amorphous InGaZnO₄, O atom (neighbours Ga at 1.86 Å (which has 3 O), Ga at 1.88 Å (5 O), Zn at 1.92 Å (5 O); 2.76 Å from the defect) at an O vacancy holding one H (charge -1; as H on metal; the missing O was bonded to 1 In, 2 Ga and 1 Zn; nearest metals Ga at 1.5 Å, Zn at 1.7 Å, In at 2.4 Å, Ga at 2.5 Å and Ga at 2.9 Å) / LAK on r2SCAN geometries (remark: such values missed their lab check; a learned potential made the glass; it may ionize in a larger cell; metals trap two of the electrons, and in HSE06 such forms are almost never as stable as charge +1) / quadrupole coupling C_Q of ¹⁷O 4.54 MHz / field-gradient asymmetry η 0.76
the reaction CH3OH* → CH3O* + H* on Ru(0001) precovered with 1.9 (Cp) per nm², 1.59 nm² cell / optB88-vdW//rev-vdW-DF2 (remark: the same calculation in rev-vdW-DF2 missed its lab check on clean surfaces' barriers) / activation barrier from the adsorbed reactant 0.51 eV / reverse activation barrier from the separately adsorbed products 1.19 eV
uncovered (111) face of aluminum, band of the skeletal bend at N bonded to two Al and two C (mixed with the symmetric Al-N stretch of N bonded to two Al and two C; one mode per cell) at the reacting site after the step SiMe3* → SiMe2* + Me* (earlier: SiMe3(NMe2) dissociates at its bond to NMe2), 1.1 nm² supercell / rev-vdW-DF2 (remark: not checked against measurements; the product may have lower forms) / infrared intensity (per cell, field normal to the surface) 2.7 km/mol
gaseous Ta(CH3O)2Cl3 / ωB97X-D3(BJ) / dipole moment 1.10 D
GB diffusion of Ge in the Σ5 (210)[001] symmetric tilt GB of fcc Rh / RPBE (remark: the same calculation in r2SCAN missed its lab check; may depend on the cell's width) / activation energy including any defect formation (along [1-20]) 2.11 eV / activation energy in the easiest direction minus the bulk's -1.31 eV / activation energy in the easiest direction minus the bulk's, plus the segregation energy -2.09 eV
amorphous In-Ga-Zn oxide (In:Ga:Zn = 5:1:6), O atom (neighbours In at 2.08 Å (which has 5 O), In at 2.21 Å (5 O), Zn at 2.22 Å (6 O), In at 2.40 Å (5 O)), defect-free, quenched sample 7, 1 eV broadening, energy scale calibrated to ZnO's measured peak / r2SCAN with a full core hole (remark: not checked against measurements; a learned potential made the glass) / peak cross-section of the O K-edge absorption (1st of 3 peaks) 1.15 Mb / peak cross-section of the O K-edge absorption (2nd of 3 peaks) 0.65 Mb / peak cross-section of the O K-edge absorption (3rd of 3 peaks) 0.83 Mb
near-interface V_O, SiO₂ on the polar faces of GaN, 3.0 Å into the amorphous SiO2 from interface 1, the Ga face, (0001), of GaN against SiO2, total charge 0, reaction: among the atoms of Si-Si + HF, a step that breaks Ga-F, Si-Si and O-H and forms Ga-H, Si-F and Si-F / r2SCAN+rVV10 (remark: one path at one site in one model; a more direct path may be much lower; more than one step, with one saddle converged; not checked against measurements) / energy of the transition state relative to the neutral site alone and HF in the gas -0.05 eV
beta-Ga2O3 (space group C2/m), S on O's site next to a vacancy of O, charge +1, spin 1/2, on the O site with 3 Ga at a mean 1.91 Å and the O site with 3 Ga at a mean 1.91 Å, about C1 symmetry, nucleus: Ga with 3 O at 1.85 to 1.89 Å, with the most spin / HSE06 (remark: this charge is never the stable one) / quadrupole coupling eQVzz/h of ⁶⁹Ga 17.0 MHz / field-gradient asymmetry η 0.61 / net spin on the atom (in its Voronoi cell) 0.399 electrons / net s spin on the atom (in its PAW sphere) 0.110 electrons / net p spin on the atom (in its PAW sphere) 0.099 electrons / net d spin on the atom (in its PAW sphere) 0.007 electrons
an isolated pair of neutral Lu and Re atoms, lowest electronic state found, relative to the separate atoms / scalar-relativistic ωB97M-V (remark: not checked against measurements; lacks spin-orbit coupling, which matters here) / interaction energy (1.1 Å apart) 154.4 eV / interaction energy (1.2 Å apart) 93.51 eV / interaction energy (1.3 Å apart) 56.62 eV / interaction energy (1.4 Å apart) 33.99 eV / interaction energy (1.5 Å apart) 20.18 eV / interaction energy (1.6 Å apart) 11.94 eV
reaction Ir(CO)2* → Ir(CO)* + CO* on Si-terminated IrSi(011) (axes b < a < c) precovered with 15.3 Si per nm², 1.57 nm² surface supercell / RPBE//rev-vdW-DF2 (remark: the surface itself rearranges; the layer rearranges into a lower form than its reference; an adsorbed state may be short-lived; the barrier may be too high, as the path starts above the reactants' lowest state; the layer is metastable) / activation barrier from the adsorbed reactant 0.99 eV / reverse activation barrier from the separately adsorbed products 0.26 eV
SiO₂(101) (α-cristobalite, 4.9 single silanols/nm²), band of the bend of OH bonded to Si (one mode per cell) at the reacting site after the step O-H* + HfCp(NMe2)3 → O-Hf(NMe2)3* + CpH, 1.6 nm² supercell / PBEsol (remark: not checked against measurements; the product may have lower forms; rough, from few k-points) / infrared intensity (per cell, summed over both in-plane directions) 21 km/mol
a-GeSe₂, one HCl molecule, at the bottleneck of one simulation cell, centered 1.99 Å from the nearest atom of the unperturbed glass, shortest guest–host contact H···Se 2.02 Å / r2SCAN+rVV10 (remark: not checked against measurements; a learned potential made the glass; a lower path may be missing) / barrier to permeation (highest point of the easiest path through the glass, relative to the free gas) 0.51 eV / barrier to diffusion (highest point of the easiest path through the glass, relative to the lowest site) 0.88 eV / zero-point correction to the barrier to permeation 0.03 eV
P on S's site in free-standing monolayer WS2 (2H) under 4% biaxial tension / HSE06 (remark: such sites, shapes and spins missed their lab check) / net spin moment (charge 0) 1 μB / distance from the P atom to its nearest neighbour, W (charge 0) 2.43 Å / Bader charge of the P atom (charge 0) -0.56 e / net spin moment (charge -1) 0.0 μB / distance from the P atom to its nearest neighbour, W (charge -1) 2.47 Å / Bader charge of the P atom (charge -1) -0.58 e
GaN (gallium nitride) (space group P6₃mc), Ni interstitial at an a-type TED, Burgers vector 1/3⟨11-20⟩, line along [0001], glide plane (1-100), core structure: 8 ring, one defect per 10.4 Å of line / r²SCAN (remark: this method missed its lab check in Si; the clean core has a lower form, which was corrected for; the core shifts or is rebuilt, so it depends on the defects' spacing; an electronic state is unsure) / binding energy to the dislocation (positive if they attract, Fermi level 0.5 eV above the valence band) 4.49 eV / binding energy to the dislocation (positive if they attract, Fermi level 2.03 eV above the valence band) 5.27 eV
free-standing Hf₀.₅Zr₀.₅O₂ slab (parent phase: tetragonal P42/nmc, orientation: (110), cation layers: 6), indexed with a = 3.6 Å, b = 3.6 Å, c = 5.2 Å, Hf and Zr on alternating planes, each surface with 1 × (2 F in place of one O) per 26 Å² / LDA on r2SCAN+rVV10 geometries (remark: not checked against measurements; the bare film is only metastable; it may have no barrier to the lower form; only metastable) / energy change from the bare film (per O replaced by 2 F, taking up HF and giving off H2O, negative if favorable) -2.909 eV
C-substituted perovskite SrZrO₃ (1 C on Zr sites per 8 formula units), stress-free, space group P1, pseudocubic axes a ≤ b ≤ c / PBEsol (remark: the same calculation in PBEsol on the r2SCAN+rVV10 structure missed its lab check) / optical permittivity along a 4.35 / optical permittivity along b 4.34 / optical permittivity along c 4.39
the aqueous cleavage of the Si-O bond of Si(OSiH3)(OH)2-OH (a cluster model of SiO2) by HF2⁻ with NH4⁺, 3 further explicit waters, etchant at 1 mol/L, its parts already together, associative path / r2SCAN-D4/SMD//B3LYP-D4 (remark: this method missed its lab check) / Gibbs energy barrier at 25 °C (largest rise from the reactants or any minimum reached first) 37.9 kJ/mol / log10 of the Eyring rate per bond in s⁻¹ (25 °C, 1 mol/L of preassociated etchant) 6.1
amorphous indium gallium zinc oxide with an atomic ratio of In:Ga:Zn = 3:2:1, Ga atom (neighbours O at 1.87, 1.87 and 1.95 Å; H at 1.61 and 2.00 Å; nearest metal Zn at 3.17 Å; 1.61 Å from the defect) at an O vacancy holding two H (charge 0; as two H on metals; the missing O was bonded to 1 In, 1 Ga and 1 Zn; nearest metals Ga at 1.8 Å, Zn at 1.9 Å, In at 2.2 Å, Ga at 3.2 Å and Ga at 3.5 Å) / LAK ΔSCF on r2SCAN geometries (remark: not checked against measurements; a learned potential made the glass) / core-level Ga 2p binding-energy shift (relative to its element's mean in the defect-free film) -0.13 eV
β-Si₃N₄(0001) with 6.0 NH₂/nm² and 6.0 NH/nm², loss peak (mostly the bend of NH bonded to two Si) in the infrared difference spectrum (after less before, reacting groups only, field normal to the surface, 20 cm-1 line width) of the step Ru(chd)(CO)3 → Ru(chd)(CO)2* + CO (chd = 1,3-cyclohexadiene), 1.5 nm² supercell / r2SCAN+rVV10 (remark: such values missed their lab check in r2SCAN+rVV10; the product may have lower forms) / harmonic wavenumber 1226 cm-1
single Si atom on free-standing monolayer hexagonal BN with a one-ring nanopore of six missing atoms, rimmed by 6 atoms each with one H / r2SCAN+rVV10 (remark: barely checked against measurements; a lower state that displaces an atom of the sheet isn't counted) / binding energy (at its deepest site, against the free atom, positive if bound) 0.98 eV / energy relative to an adatom on the pristine sheet (at its deepest site) -0.23 eV
the gas-phase protolysis Si(CH3)4 + CH3CH2OH → Si(CH3)3(OCH2CH3) + CH4 / PW6B95-D3(BJ)//ωB97X-D3(BJ) (remark: the same calculation in ωB97M-V missed its lab check on activation energies) / activation enthalpy at 298 K (from separated reactants, singlet path) 187.6 kJ/mol
bare Ge(100), with buckled dimers (p(2×2)), C atom (in C8H24N4Ta; bonded to 3 H and N; one of 8 alike) of reacted Ta(NMe2)5 (split into C8H24N4Ta (on Ge) and C2H6N (on Ge)), coverage 0.78 per nm² / r2SCAN on r2SCAN+rVV10 geometries (remark: other products may be lower) / Bader charge of C (ground state) 0.39 e / Bader charge of C (with the core hole, counting its charge) -0.76 e / adsorbate's gain of Bader electrons with the core hole (which overstates the charge transfer) 0.29 / range of the initial-state C 1s shifts over the like atoms (highest less lowest) 0.48 eV
gas-phase reaction Ta(CH₃)₃Cl₂ + HI → Ta(CH₃)₃ClI + HCl / PBE0-D3(BJ)//ωB97X-D3(BJ) (remark: the same calculation in ωB97M-V missed its lab check on transition metals' reaction enthalpies) / reaction enthalpy at 298 K 20.2 kJ/mol
O vacancy near the SiO₂/Si(001) interface (model 3), 2.0 Å into the amorphous SiO2 from interface 1, total charge +1, reaction: among the atoms of Si-H-Si, a step that breaks Si-H and forms Si-Si and O-H / HSE06 + transition-state theory with a kT/h prefactor (remark: one path at one site in one model; a more direct path may be much lower; not checked against measurements) / log10 of the zero-point-corrected forward rate per second (at 125 °C) -20.6 / log10 of the zero-point-corrected forward rate per second (at 400 °C) -6.7